Simulation summary

Compound; Case; Theory; Remark; Sc-C distance in the transition state (breaking bond) [Å]; Magnitude of the transition state's imaginary frequency (rigid slab) [cm-1]; Net Bader charge on the adsorbate in the transition state [e]; Zero-point correction to the forward barrier [eV]
the reaction Sc(Me-amd)(Cp)* → Sc(Me-amd)* + (Cp)* on Al/Sc-terminated Al3Sc(111); Me-amd: N,N'-dimethylacetamidinate; rev-vdW-DF2; DFT didn't follow the whole path; 4.20; 40; 0.20; -0.02